{"compound": "Fr1 H8 N3", "space_group": "C2221", "method": "r²SCAN+rVV10", "conduction-band effective mass [m0]": 0.41}
{"compound": "C10H12N2OS2", "space_group": "P-1", "method": "r²SCAN+rVV10", "conduction-band effective mass [m0]": 6.50}
{"compound": "ordered Cs0.5Li3.5P2O7", "space_group": "P-1", "method": "r2SCAN", "conduction-band effective mass [m0]": 0.62}
{"compound": "Ba1 Hg1 O6 Os1", "space_group": "C2", "method": "r2SCAN", "conduction-band effective mass [m0]": 9.50}
{"compound": "Cd1 Cr4 Cu1 O8", "space_group": "I-4m2", "method": "r²SCAN+U", "conduction-band effective mass [m0]": 22.00}
{"compound": "F6 Ga1 Na2 Tl1", "space_group": "R3", "method": "r2SCAN", "conduction-band effective mass [m0]": 0.83}
{"compound": "Ba1 F6 Si1", "space_group": "R-3m", "method": "r2SCAN", "conduction-band effective mass [m0]": 0.71}
{"compound": "C6H8NNaO5", "space_group": "Ima2", "method": "r²SCAN+rVV10", "conduction-band effective mass [m0]": 3.60}